{"compound": "LaAlPb", "space_group": "I41md", "method": "LDA", "density of states within about 0.2 eV of the Fermi level [states/eV per atom]": 0.376}
{"compound": "TaNiCo4", "space_group": "F-43m", "method": "EAM (force field)", "longitudinal speed of sound in a polycrystal [km/s]": 4.963, "transverse speed of sound in a polycrystal [km/s]": 2.463, "elastic Debye temperature [K]": 357.2}